Simulation summary

ZrWN (No. 156) was studied in DFT-PBEsol, where its bulk modulus K equals 247 GPa.
RbN3 (No. 123) was studied in DFT-PBEsol, where its bulk modulus K equals 20 GPa. As measured, RbN3 (I4/mcm) has a bulk modulus of 24 GPa.